First-principles data

Compound	Space group	Method	Result
ordered BaMg2.5Zn2.5	Pmmm, No. 47	DFT (r2SCAN)	plasma energy (a) 5.8 eV; plasma energy (b) 3.7 eV; plasma energy (c) 3.8 eV
TiPd5Ge	P4/mmm, No. 123	DFT (r2SCAN)	plasma energy 2.7 eV; root mean square Fermi speed 0.37 ×10⁶ m/s; states of both spins at Fermi level 0.31 per eV per atom; electron phonon coupling lambda 0.13; transport electron phonon coupling 0.16; phonon energy below which half of the transport coupling lies 18 meV